| Formula | System | Method | Remark | Result |
|---|---|---|---|---|
| one In atom adsorbed on clean p(2×2)-reconstructed Si(100) with asymmetric dimers | - | r2SCAN+rVV10 | this method missed its lab check on barriers; may depend on the cell and k-mesh | minimum activation energy for surface diffusion by hopping 0.298 eV; activation energy for adatom hopping in the second easiest direction 0.336 eV |
| CF2 adsorbate on fluorinated anatase TiO2(001), σ(terminal F) = 4.7 nm⁻² | coverage 0.78 per nm², intact | r2SCAN+rVV10 | distant slab atoms move, so it may depend on the cell's size; the real surface's reconstruction is left out; at best metastable, as a reacted form is lower in r2SCAN+rVV10 | shortest C_ads–Ti_surf bond distance 2.07 angstrom; shortest C_ads–O_surf bond distance 1.38 angstrom; largest Δr(C–F) upon adsorption 0.045 angstrom |
| gaseous MoO(OEt) | name: ethoxooxomolybdenum | binary-encounter-Bethe (BEB) theory on G0W0 levels//ωB97X-D3(BJ) | not checked against measurements | electron-impact total ionization cross section (TICS) at 50 eV 13.5 Å²; electron-impact total ionization cross section (TICS) at 70 eV 14.5 Å²; electron-impact total ionization cross section (TICS) at 100 eV 14.3 Å²; electron-impact total ionization cross section (TICS) at 200 eV 11.7 Å²; electron-impact total ionization cross section (TICS) at 500 eV 7.03 Å²; electron-impact total ionization cross section (TICS) at 1000 eV 4.31 Å² |
| amorphous 2:1:3 indium-gallium-zinc oxide | O atom (bonded to 1 In and 2 Zn; to 1 In, 1 Ga and 2 Zn without the defect; 3.53 Å from the defect) at an O vacancy holding one H (charge -1; as H on metal; the missing O was bonded to 2 In and 1 Ga; nearest metals In at 1.9 Å, Ga at 1.9 Å, In at 2.4 Å, Zn at 2.6 Å and Zn at 3.3 Å) | LAK on r2SCAN geometries | such values missed their lab check; a learned potential made the glass; it may ionize in a larger cell; metals trap two of the electrons, and in HSE06 such forms are almost never as stable as charge +1 | ¹⁷O quadrupolar coupling constant C_Q -4.26 MHz |